DFT results

GFN1-xTB (tight binding) gives GeSi2N4 (Cc, #9) (ε_[010] = -1.6%, uniaxial) a computed band-gap energy of 3.6 eV. SevenNet-l3i5 (machine-learned potential) gives L12 Ni3Pt (Pm-3m) a volume per atom of 12 Å³/atom. DFT-PBEsol predicts that In3PAsSb (Cm, #8) has a crystallographic density Dx of 5.420 g/cm^3, an average nearest-neighbour interatomic distance of 2.611 Å, a cell parameter a of 14.45 Å, a unit-cell parameter b of 4.355 Å, a c-axis lattice parameter of 6.156 Å and a conventional unit-cell parameter β of 115.2 °. r2SCAN+D3(BJ) gives ordered Sb2Se0.5Te2.5 (P1, #1) (+1% biaxial strain parallel to (010)) a cell parameter a of 4.280 Å, a unit-cell parameter b of 7.295 Å, a c-axis lattice parameter of 10.62 Å, a crystallographic density Dx of 6.207 g/cm^3, an average nearest-neighbour interatomic distance of 2.953 Å and a distance from selenium to the closest atom in its first coordination shell of 2.745 Å.